Computed values

harmonic transition-state theory on optB88-vdW//rev-vdW-DF2 predicts that the reaction Rh(MeCp)(chd)* + O* → Rh(cyclo[CH2CHCHCHCHCH])(MeCp)* + OH* on Rh(111) (chd: 1,3-cyclohexadiene) (remark: the same calculation in rev-vdW-DF2 missed its lab check on barriers; an adsorbate's ring lies on the surface, and has nearly left its metal) has a log10 kb (s⁻¹ per site, unit coverages) at 300 °C of -13.4. harmonic transition-state theory on r²SCAN+rVV10//rev-vdW-DF2 predicts that the reaction Ru(cyclo[CH2CHCHCHCHCH])(cymene)* → Ru(cymene)* + cyclo[CH2CHCHCHCHCH]* on Ru(10-11) (cymene: p-cymene) (remark: the same calculation in rev-vdW-DF2 missed its lab check on barriers; only an estimate, as no saddle converged) has a log10 kb (s⁻¹ per site, unit coverages) at 300 °C of 7.8. harmonic transition-state theory on RPBE//rev-vdW-DF2 predicts that the elementary step SiH3Cl(ads) → SiH2Cl(ads) + H(ads) on CsCl-structured RuSi(110) terminated by both Ru and Si, at PF3 precoverage of 3.1 nm⁻² (A = 0.97 nm²) has a log10 kb (s⁻¹ per site, unit coverages) at 300 °C of 9.8 and a common logarithm of the reaction probability per surface collision from the gas phase at 300 °C, layer blocking not included of -3.2. harmonic transition-state theory on RPBE//rev-vdW-DF2 gives the reaction SiCl* + H* → HCl* + Si* on Si-terminated tetragonal MoSi2(112) precovered with 14.5 O per nm² (A = 1.24 nm²) (remark: the surface itself rearranges; the layer rearranges into a higher form than its reference, and a lower one may exist; the layer has a lower arrangement that the search missed; the barrier may be too high, as the path starts above the reactants' lowest state; may include a further rebuilding of the surface) a log10 kb (s⁻¹ per site, unit coverages) at 300 °C of -6.8. harmonic transition-state theory on RPBE//rev-vdW-DF2 gives the decomposition of SiHI2* to SiI2* + H* over silicon-terminated Mo3Si(110) with preadsorbed fluorine (14.8 atoms/nm²) (A = 1.35 nm²) (remark: the surface itself rearranges; the layer rearranges into a lower form than its reference; the layer has a lower arrangement that the search missed; the layer rearranges into a higher form than its reference, and a lower one may exist; may include a further rebuilding of the surface) a log10 kb (s⁻¹ per site, unit coverages) at 300 °C of 2.6. harmonic transition-state theory on RPBE//rev-vdW-DF2 gives the reaction Si3H8* → SiH3SiH2* + SiH3* on Si-terminated NiSi2(111) precovered with 5.2 CH2CHCH2 per nm² (A = 1.15 nm²) (remark: the surface itself rearranges; the layer rearranges into a higher form than its reference, and a lower one may exist; the layer has a lower arrangement that the search missed; the search may have missed a lower arrangement of the layer; no saddle, and the path may rise further) a log10 kb (s⁻¹ per site, unit coverages) at 300 °C of 3.0. harmonic transition-state theory on r²SCAN+rVV10//rev-vdW-DF2 gives the reaction H2O2* → 2 OH* on Mo(110) precovered with 2.3 (EtCp) per nm² (A = 1.75 nm²) (remark: the same calculation in rev-vdW-DF2 missed its lab check on clean surfaces' barriers; no saddle, as the path falls straight to the products) a log10 kb (s⁻¹ per site, unit coverages) at 300 °C of -35.7. harmonic transition-state theory on r²SCAN+rVV10//rev-vdW-DF2 gives the reaction SiH2I2* → SiH2I* + I* on Ni/Si-terminated NiSi(111) precovered with 5.2 I per nm² (1.16 nm² cell) (remark: the same calculation in rev-vdW-DF2 missed its lab check on clean surfaces' barriers; the layer rearranges into a higher form than its reference, and a lower one may exist; an adsorbed state may be short-lived; the surface itself rearranges) a log10 kb (s⁻¹ per site, unit coverages) at 300 °C of -0.4. harmonic transition-state theory on r²SCAN+rVV10//rev-vdW-DF2 gives the elementary step SiH2I2* → SiHI2* + H* on the Co/Si-terminated CoSi(100) surface precovered by 0.6 iPr-dad nm⁻² (1.56 nm² cell, iPr-dad: 1,4-diisopropyl-1,4-diazabutadiene) (remark: the same calculation in rev-vdW-DF2 missed its lab check on clean surfaces' barriers; an adsorbed state may be short-lived; the slab's lower magnetic state isn't used) a log10 kb (s⁻¹ per site, unit coverages) at 300 °C of 8.0. harmonic transition-state theory on optB88-vdW//rev-vdW-DF2 predicts that SiH3Cl* → SiH2Cl* + H* on the Ni-terminated (100) surface of δ-Ni2Si (b < a < c setting) with 5.7 CO/nm² preadsorbed (A = 1.05 nm²) (remark: the same calculation in rev-vdW-DF2 missed its lab check on clean surfaces' barriers; the layer rearranges into a higher form than its reference, and a lower one may exist) has a log10 kb (s⁻¹ per site, unit coverages) at 300 °C of 12.8 and a common logarithm of the reaction probability per surface collision from the gas phase at 300 °C, layer blocking not included of 0.0. harmonic transition-state theory on r²SCAN+rVV10//rev-vdW-DF2 predicts that the reaction N2O* → N2* + O* on Ir(111) precovered with 3.1 acac per nm² (1.61 nm² cell, acac: acetylacetonate) (remark: the same calculation in rev-vdW-DF2 missed its lab check on clean surfaces' barriers; the layer rearranges into a lower form than its reference; the layer has a lower arrangement that the search missed; the search may have missed a lower arrangement of the layer) has a log10 kb (s⁻¹ per site, unit coverages) at 300 °C of -2.2. harmonic transition-state theory on rev-vdW-DF2 predicts that the reaction Al(Cp)* → Al* + (Cp)* on Al-terminated NiAl(100) (remark: this method missed its lab check on barriers; the barrier may be far too high, as the path may not begin at the reactant's lowest pose) has a log10 kb (s⁻¹ per site, unit coverages) at 300 °C of -0.5 and a common logarithm of the reaction probability per molecule striking the surface from the gas at 300 °C of 0.0. harmonic transition-state theory on r²SCAN+rVV10//rev-vdW-DF2 gives the reaction AlH(CH3)2I* → AlH(CH3)I* + CH3* on Al/Cu-terminated θ-CuAl2(101) (remark: the same calculation in rev-vdW-DF2 missed its lab check on barriers; the surface itself rearranges; the barrier may be far too high, as the path may not begin at the reactant's lowest pose) a log10 kb (s⁻¹ per site, unit coverages) at 300 °C of 3.8. harmonic transition-state theory on rev-vdW-DF2 gives the reaction Al(EtCp)Cl* → Al(EtCp)* + Cl* on Al/Ru-terminated RuAl(110) (remark: this method missed its lab check on barriers) a log10 kb (s⁻¹ per site, unit coverages) at 300 °C of 11.1. harmonic transition-state theory on r²SCAN+rVV10//rev-vdW-DF2 gives Co(CH2CHCH2)(CO)3* → Co(CH2CHCH2)(CO)2* + CO* on Co(0001) (remark: the same calculation in rev-vdW-DF2 missed its lab check on barriers; its magnetic state may differ from rev-vdW-DF2's; it probably has a faster way to split; the saddle is mainly another motion than the bond's breaking) a log10 kb (s⁻¹ per site, unit coverages) at 300 °C of 6.3 and a common logarithm of the reaction probability per molecule striking the surface from the gas at 300 °C of 0.0.